With PBEsol+SOC, we obtain for trigonal Sc3PtZn2 (P-3m1) a ħω_p of 3.6 eV, a r.m.s. band velocity at the Fermi level of 0.34 ×10⁶ m/s, a logarithmic moment ω_ln of the Eliashberg function of 10 meV, an α²F(ω)/ω-weighted RMS phonon energy of 16 meV, a λ⟨ω²⟩ of 140 meV² and a λ-weighted median phonon energy of 8.9 meV.
With r2SCAN, we obtain for Ag3AsS4 (Pmn21) a maximum e_33 over all directions of 0.65 C/m², a piezoelectric voltage constant g_33 maximized over crystal orientation of 208 mV m/N, a max. thickness-mode k² of 6.8 %, a highest transverse thin-film piezoelectric coefficient e_31,f of 0.76 C/m² and a maximum thin-film energy harvesting figure of merit of 5.8 GPa.
With r²SCAN+SOC, we obtain for mobile electrons in scheelite-type AgIO4 (remark: The undoped crystal's own electrons and holes change the coefficient by 10 μV/K or more up to 10¹⁹ per cm³ at 600 K and up to 10¹⁹ at 900 K, and the second set's often at heavier doping and lower temperature too. Those values hang on the gap, and on giving electrons and holes the same relaxation time. r2SCAN usually makes a gap too narrow. HSE06 gives these bands a gap of 1.62 eV) a Seebeck coefficient at 900 K and a carrier concentration of 1e+18 cm⁻³ of -214 μV K⁻¹, a Seebeck coefficient at 900 K and a carrier concentration of 1e+19 cm⁻³ of -208 μV K⁻¹ and a Seebeck coefficient at 900 K and a carrier concentration of 1e+20 cm⁻³ of -136 μV K⁻¹.
With r2SCAN, we obtain for YNi2B2C (I4/mmm) an Y c-axis RMS displacement at 298 K of 0.083 angstrom, an rms vibrational amplitude of yttrium in a direction perpendicular to c at 298 K of 0.060 angstrom, a Ni c-axis RMS displacement at 298 K of 0.069 angstrom, an rms vibrational amplitude of nickel in a direction perpendicular to c at 298 K of 0.065 angstrom, a B c-axis RMS displacement at 298 K of 0.081 angstrom and an rms vibrational amplitude of boron in a direction perpendicular to c at 298 K of 0.078 angstrom.
Calculations on mobile electrons in tetragonal Li2CaHfF8 (I-4) with HSE06+SOC (remark: The electrons are so heavy that they may hop rather than move in bands, which the calculation assumes) yield a Seebeck coefficient at 900 K and a carrier concentration of 1e+18 cm⁻³ of -823 μV K⁻¹, a Seebeck coefficient at 900 K and a carrier concentration of 1e+19 cm⁻³ of -625 μV K⁻¹, a Seebeck coefficient at 900 K and a carrier concentration of 1e+20 cm⁻³ of -426 μV K⁻¹ and a Seebeck coefficient at 900 K and a carrier concentration of 1e+21 cm⁻³ of -222 μV K⁻¹.
With PBEsol+SOC, we obtain for tetragonal Ir4SiP (P4/mmm) a temperature coefficient of resistivity at room temperature of 0.37 % per K, a resistivity ρ at T = 77 K of 1.3 uOhm cm, a lowest 8 nm nanowire resistivity among the three axes at room temperature of 17 uOhm cm, a current-weighted carrier mean free path ℓ (300 K) of 8.9 nm, a τ_Drude (300 K) of 10 fs and an electronic thermal conductivity κ_e at room temperature estimated using the Wiedemann-Franz law of 86 W m⁻¹ K⁻¹.
With r2SCAN, we obtain for CsTlO2 (R-3m) a volume per atom of 18.3 Å3/atom.
Calculations on holes in C6H16N2O10Te2V2 (P-1) with r²SCAN+SOC yield a Seebeck coefficient at room temperature and a carrier concentration of 1e+18 cm⁻³ of 636 μV K⁻¹, a Seebeck coefficient at room temperature and a carrier concentration of 1e+19 cm⁻³ of 437 μV K⁻¹, a Seebeck coefficient at room temperature and a carrier concentration of 1e+20 cm⁻³ of 242 μV K⁻¹ and a Seebeck coefficient at room temperature and a carrier concentration of 1e+21 cm⁻³ of 66 μV K⁻¹.